Simulation summary

Compound  Symmetry  Functional  Magnetization M [μB per atom]
Sn8C8N8TeS7F8  Cm  HSE06+D3  0.00